First-principles data

compound	functional	remark	activation enthalpy at 298 K relative to the separated reactants on the singlet surface [kJ/mol]
the gas-phase ligand exchange VOCl3 + SiH3N(CH3)2 → VO(N(CH3)2)Cl2 + SiH3Cl	PBE0-D3(BJ)//ωB97X-D3(BJ)	not checked against measurements	15.0